formula  space group  theory  mean atomic volume [Å^3/atom]
Cd6Zn2Se5Te3  P3m1  DFT-PBEsol  28.9
intermetallic Pu2Rh2In  P4/mbm  PET-OMat-S (machine-learned potential)  21.1